Calculated properties

| Formula | Space group | Case | Functional | Remark | Result |
|---|---|---|---|---|---|
| W substituting for Hf in free-standing monolayer 1T-HfSe2 | - | - | r2SCAN+rVV10 | not checked against measurements | formation energy when neutral (from bcc W and hcp Hf) 4.41 eV |
| Ir(cod) adsorbed on Ir(211) | - | cod: 1,5-cyclooctadiene | r2SCAN+rVV10//rev-vdW-DF2 | the same calculation in rev-vdW-DF2 missed its lab check | formation energy, ΔE_form, using solid Ir, CH4 gas and H2 gas as references 5.85 eV |
| *Co(CO)3(NO) decomposition to *Co(CO)3 + *NO over the Si-terminated (111) facet of CoSi2 already covered by 2.7 O adatoms per nm² | - | 1.12 nm² cell | harmonic transition-state theory on RPBE//rev-vdW-DF2 | the surface itself rearranges; DFT didn't follow the whole path; the reactant is unbound in this method, so this means little | log10(kf/s⁻¹) at 200 °C 1.2; log10(kf/s⁻¹) at 300 °C 3.1; log10(kf/s⁻¹) at 400 °C 4.4 |
| amorphous multicomponent oxide with In, Ga and Zn cations in a mole ratio of 1:4:1 | - | O atom (bonded to 2 Ga and 1 Zn at 1.84 to 1.99 Å), defect-free, quenched sample 2 | LAK on r2SCAN geometries | such values missed their lab check; a learned potential made the glass | C_Q(¹⁷O) 5.25 MHz |
| Al(CH3CH(CH2)CH3)2Br* → Al(CH3CH(CH2)CH3)2* + Br* on the Al-terminated Al3Ta(110) surface | - | - | optB88-vdW//rev-vdW-DF2 | the same calculation in rev-vdW-DF2 missed its lab check | activation barrier relative to the adsorbed reactant 0.28 eV; energy of the activated complex relative to the reactant in the gas phase -1.49 eV |
| 2H-aluminium nitride | - | V(N) center, net spin 1 μB at charge +2 and 0 μB at charge +1 | DD-r2SCAN | such barriers missed their lab check, and real ones can be far lower | Eb,p (classical, CC diagram, q = +1 before capture) 0.05 eV; Eb (Marcus), hole capture, q = +1 0.02 eV |
| addition MoO2F2(g) + H2O(g) → MoO(OH)2F2(g) | - | - | transition-state theory with Eckart tunneling on PW6B95-D3(BJ)//ωB97X-D3(BJ) | not checked against measurements; may be far slower at low pressure | log10(k∞/cm³ molecule⁻¹ s⁻¹) at 100 °C -21.8; log10(k∞/cm³ molecule⁻¹ s⁻¹) at 200 °C -20.2; log10(k∞/cm³ molecule⁻¹ s⁻¹) at 300 °C -19.1; log10(k∞/cm³ molecule⁻¹ s⁻¹) at 400 °C -18.2 |
| pristine Mo(110) | - | reaction MoCl5 → MoCl5* (between the inhibitors) at a full inhibitor layer of butylamine (bound by BuNH2 → C4H10N* + ½ H2; 5.9 per nm²), 1.54 nm² cell | r2SCAN+rVV10 | not checked against measurements; the adsorbed precursor is ionized, so this holds only at about one per cell; the inhibitors move aside, over an unknown barrier; the top may be a constrained point on the way into the layer | energy barrier with respect to the adsorbed state 1.95 eV |
| CaAl2Si2 | P-3m1 | r2SCAN structure | r2SCAN + Boltzmann transport with a constant relaxation time | this method missed its lab check on Hall coefficients for a constant mean free path; a component's sign depends on the scattering that is assumed; may not be converged; so anisotropic that a polycrystal's value can lie far from the mean | ordinary low-field Hall coefficient RH for B ∥ a at 295 K (negative for electrons) 2.66 ×10⁻¹⁰ m³/C; low-field ordinary Hall coefficient RH at 295 K for B ∥ c -5.89 ×10⁻¹⁰ m³/C; direction-averaged ordinary low-field Hall coefficient RH at 295 K (negative for electrons) -0.190 ×10⁻¹⁰ m³/C |
| gas-phase reaction e + GaH2F → GaH2 + F⁺ + 2e | - | - | CCSD(T)//ωB97X-D3(BJ) | not checked against measurements | reaction threshold energy from thermochemistry at 0 K 23.07 eV |
| HF attack on cluster-modeled low-k organosilicate (Si(OSiH3)2(CH3)-OSiH3) in water with Si-O bond rupture | - | 3 further explicit waters, etchant at 1 mol/L, associative path | ωB97M-V/SMD//B3LYP-D4 | this method missed its lab check | gas-phase ΔEel part of the activation Gibbs energy at 25 °C 40.2 kJ/mol; continuum solvation component of the Gibbs free energy barrier at 25 °C -34.7 kJ/mol; ΔZPE term of the free-energy barrier ΔG‡ at 25 °C 5.1 kJ/mol; thermal enthalpy component of the free energy barrier at 25 °C -4.3 kJ/mol; entropy correction (-TΔS) to the Gibbs activation energy at 25 °C 65.0 kJ/mol |
| SrO termination of the clean tetragonal SrTiO3(001) surface | - | etch step CF3I(g) → CF3 (on 1 O and 2 Sr) + I (on 2 Sr) (CF3I breaking its C-I bond), 1.21 nm² cell | rev-vdW-DF2//r2SCAN+rVV10 | not checked against measurements | reaction barrier with respect to the adsorbed reactant 1.65 eV; energy of the transition state relative to the isolated reactants 0.77 eV; reverse activation energy 4.09 eV |
| Ga-site-doped GaN (P63mc, [Zn]/([Zn]+[Ga]) = 6.25%, N_Zn = 2.7×10²¹ cm⁻³) | - | periodic array of neutral dopants, at the undoped r2SCAN lattice, no spin-orbit coupling | LAK on r2SCAN geometries | the same calculation in HSE06 missed its lab check | shift of the absorption onset to higher energy on adding as many holes to the rigid bands of the undoped host 0.480 eV; optical hole mass with EF shifted rigidly in the undoped host bands to give the same hole count 1.45 mₑ; bare plasma frequency ωp of the pristine host under rigid-band p-type doping to the same carrier density 1.61 eV |
| OH-covered β-Ga2O3(010) with 5.8 terminal OH nm⁻² and 5.8 bridging OH nm⁻² | - | band of the Ga-O stretch of OH bonded to Ga (the highest in wavenumber of 3 such; 4 modes per cell), 1.4 nm² cell | rev-vdW-DF2 | such values missed their lab check in r2SCAN+rVV10 | harmonic freq. (intensity-weighted avg.) 626 cm^-1 |
| α-cristobalite SiO2(101) slab with a surface F density of 4.9 atoms/nm² | - | surface Si atom (bonded to F and 3 O, and to N of the adsorbate; 1.2 Å below the adsorbate-free surface's top heavy atom) beside intact adsorbed SiMe3(NMe2), coverage 0.61 per nm² | HSE06 ΔSCF on r2SCAN+rVV10 geometries | its lab check passed, but had no case like this | Si 2p3/2 binding energy (referenced to the vacuum level of the adsorbate-free surface, calibrated to one measured line) 109.57 eV; Si 2p3/2 chemical shift referenced to the substrate's own Si 2p3/2 line -0.27 eV |
| Nb5N6 | #193 | r2SCAN structure | LAK | - | average Fermi velocity 2.89 ×10⁵ m/s |